DFT results

1. Ga1 N1 P1 Sb1 (#156), constrained to the GaAlNP lattice: r2SCAN-L electronic DOS in a window of about ±0.2 eV centered on the Fermi energy 0.216 states/eV per atom
2. zirconium tin hydride Zr<sub>3</sub>SnH (#221), constrained to the Ti<sub>3</sub>SnH lattice: LDA electronic DOS in a window of about ±0.2 eV centered on the Fermi energy 0.886 states/eV per atom
3. aluminum germanide Al<sub>2</sub>Ge (#164): BEEF-vdW electronic DOS in a window of about ±0.2 eV centered on the Fermi energy 0.370 states/eV per atom, mean Fermi speed 10.68 10⁵ m/s
4. Al2 B1 Ga2 Sb5 (#160): optB88-vdW electronic DOS in a window of about ±0.2 eV centered on the Fermi energy 0.033 states/eV per atom
5. NiAuSn intermetallic (#139), +1.5% [100] uniaxial strain, lateral dimensions fixed: SCAN+rVV10 electronic DOS in a window of about ±0.2 eV centered on the Fermi energy 0.674 states/eV per atom
6. MnCoNiSn intermetallic (#216), constrained to the MnCoNiAl lattice: HISS electronic DOS in a window of about ±0.2 eV centered on the Fermi energy 0.111 states/eV per atom, spin polarisation in the vicinity of the Fermi level 85.59 %, largest local magnetic moment (spin contribution) 4.056 μB
7. BaNa2Y (P4/mmm), on the lattice of BaCa2Y: r2SCAN electronic DOS in a window of about ±0.2 eV centered on the Fermi energy 1.609 states/eV per atom, mean Fermi speed 2.468 10⁵ m/s, isotropically averaged Drude plasma energy 3.002 eV, in-plane Drude plasma frequency 3.043 eV, ω<sub>p</sub> ∥ c 2.919 eV, direction-averaged ρλ 18.62 10⁻¹⁶ Ω m²
8. tungsten ruthenium nitride W<sub>2</sub>RuN (#187): PBEsol electronic DOS in a window of about ±0.2 eV centered on the Fermi energy 0.507 states/eV per atom, mean Fermi speed 4.037 10⁵ m/s, Hill shear modulus 170.2 GPa, E<sub>VRH</sub> 440.8 GPa, elastic stiffness coefficient c<sub>11</sub> 544.7 GPa, elastic stiffness coefficient c<sub>12</sub> 261.4 GPa
9. Mg2La2Pd (I4/mmm), on the lattice of Mg2Sc2Pd: PBEsol (remark: doubtful) electronic DOS in a window of about ±0.2 eV centered on the Fermi energy 0.865 states/eV per atom
10. ReFe<sub>2</sub>In intermetallic (#225): v2-sregTM electronic DOS in a window of about ±0.2 eV centered on the Fermi energy 1.015 states/eV per atom, mean Fermi speed 2.268 10⁵ m/s, spin polarisation in the vicinity of the Fermi level 2.89 %, largest local magnetic moment (spin contribution) 1.212 μB
11. FePb intermetallic (#191): HISS electronic DOS in a window of about ±0.2 eV centered on the Fermi energy 0.306 states/eV per atom, spin polarisation in the vicinity of the Fermi level 2.99 %, largest local magnetic moment (spin contribution) 3.167 μB
12. LaAgMgAl<sub>4</sub> intermetallic (#123), constrained to the LaAgMgIn<sub>4</sub> lattice: PBEsol electronic DOS in a window of about ±0.2 eV centered on the Fermi energy 0.479 states/eV per atom
13. Ti<sub>2</sub>IrCo<sub>5</sub> intermetallic (#38): r2SCAN electronic DOS in a window of about ±0.2 eV centered on the Fermi energy 1.035 states/eV per atom
14. Mg<sub>2</sub>Sc<sub>2</sub>Cu<sub>3</sub>Zn intermetallic (#115), constrained to the Mg<sub>2</sub>Sc<sub>2</sub>Au<sub>3</sub>Zn lattice: PBEsol electronic DOS in a window of about ±0.2 eV centered on the Fermi energy 0.694 states/eV per atom
15. TiMo2Si2C5 (P3m1): PBEsol electronic DOS in a window of about ±0.2 eV centered on the Fermi energy 0.360 states/eV per atom
16. Si (#189): PBEsol electronic DOS in a window of about ±0.2 eV centered on the Fermi energy 0.452 states/eV per atom
17. ScZr<sub>4</sub>Sn intermetallic (#65): HSE12s electronic DOS in a window of about ±0.2 eV centered on the Fermi energy 0.851 states/eV per atom
18. Cu3AsSe3S (R3m), at 1 GPa: r2SCAN electronic DOS in a window of about ±0.2 eV centered on the Fermi energy 0.338 states/eV per atom
19. AgSb2 (P-3m1), on the lattice of CdSb2: PBEsol+D3 electronic DOS in a window of about ±0.2 eV centered on the Fermi energy 0.460 states/eV per atom, mean Fermi speed 8.532 10⁵ m/s
20. magnesium mercury sulfide MgHg<sub>2</sub>S<sub>3</sub> (#71), constrained to the MgCd<sub>2</sub>S<sub>3</sub> lattice: r2SCAN+SOC electronic DOS in a window of about ±0.2 eV centered on the Fermi energy 0.230 states/eV per atom
21. YPb intermetallic (#63): mBEEF electronic DOS in a window of about ±0.2 eV centered on the Fermi energy 0.557 states/eV per atom, mean Fermi speed 4.938 10⁵ m/s
22. hafnium niobium zinc carbide HfNbZnC (#164): MS-PBEl electronic DOS in a window of about ±0.2 eV centered on the Fermi energy 0.609 states/eV per atom
23. W2CuAl (Pmmm): HSE06 electronic DOS in a window of about ±0.2 eV centered on the Fermi energy 0.400 states/eV per atom
24. iridium boride IrB (#62): LDA electronic DOS in a window of about ±0.2 eV centered on the Fermi energy 0.118 states/eV per atom, total-energy difference E − E_P4/nmm -9.38 meV/atom
25. ZrTa3Zn2 (Fmm2): HSE06 electronic DOS in a window of about ±0.2 eV centered on the Fermi energy 0.638 states/eV per atom
26. barium vanadium nickel arsenide BaVNiAs<sub>2</sub> (#119), constrained to the BaVNiP<sub>2</sub> lattice: HSE06 electronic DOS in a window of about ±0.2 eV centered on the Fermi energy 0.154 states/eV per atom, spin polarisation in the vicinity of the Fermi level 10.45 %, largest local magnetic moment (spin contribution) 1.805 μB
27. Ag<sub>5</sub>Al intermetallic (#123): PBEsol electronic DOS in a window of about ±0.2 eV centered on the Fermi energy 0.287 states/eV per atom
28. NbNi2 (Cmcm), +1.6% biaxial strain in the (001) plane: LDA electronic DOS in a window of about ±0.2 eV centered on the Fermi energy 0.862 states/eV per atom
29. W<sub>3</sub>Al<sub>2</sub> intermetallic (#127): MS0 electronic DOS in a window of about ±0.2 eV centered on the Fermi energy 0.686 states/eV per atom
30. Hf3VP4 (P3m1), on the lattice of Hf3TiP4: PBEsol+SOC electronic DOS in a window of about ±0.2 eV centered on the Fermi energy 0.594 states/eV per atom, largest local magnetic moment (spin contribution) 0.404 μB, magnitude of the largest atomic orbital magnetic moment 0.019 μB
31. MnFe<sub>2</sub>Pd intermetallic (#139): r2SCAN (remark: not the ground state) electronic DOS in a window of about ±0.2 eV centered on the Fermi energy 0.721 states/eV per atom, mean Fermi speed 4.032 10⁵ m/s, spin polarisation in the vicinity of the Fermi level -58.99 %, elastic stiffness coefficient c<sub>11</sub> 150.0 GPa, elastic stiffness coefficient c<sub>12</sub> 193.4 GPa, elastic stiffness coefficient c<sub>13</sub> 107.9 GPa
32. Ba4 I2 S1 Te1 (#10): r2SCAN+SOC electronic DOS in a window of about ±0.2 eV centered on the Fermi energy 0.472 states/eV per atom